DFT results

Calculations on MgAu3Zn4 (C2/m) with DFT (r2SCAN) yield a volume of 15.7 Å³ per atom. With PET-OMat-S (machine-learned potential), we obtain for a (110)-oriented ordered Hf0.25Ti0.75Si surface (Pmc21) (slab thickness = 8.3 Å) a surface energy of 2.13 J/m². With hybrid DFT (HSE06), we obtain for a silicon atom occupying a chromium lattice site (6-fold site) in C14 Laves phase TiCr2 (sublattice concentration 1/24) a density of states within about 0.4 eV of the Fermi level of 0.479 states/eV per atom. Calculations on a (110)-oriented Ca3SnSe4 surface (P4/mmm) (slab thickness = 14.7 Å) with SCAN+rVV10 yield an ionization potential of 3.96 eV. Calculations on a (10-10)-oriented Rb2LiTiCl6 surface (P-3m1) (slab thickness = 6.0 Å) with HSE12s yield an ionization potential of 5.85 eV. With HSE06+BSE, we obtain for YbNbO4 (I41/amd) a binding energy of the lowest direct exciton of 0.827 eV, an energy of the lowest bright exciton of 5.077 eV and a refractive index at 589 nm with excitons of 2.056. With DFT (r2SCAN), we obtain for YRhZn2Cd2 (Imm2) an energy of formation of -0.34 eV per atom. With DFT-PBEsol, we obtain for SrLaBiZrO6 (R3) a bulk modulus of 92 GPa.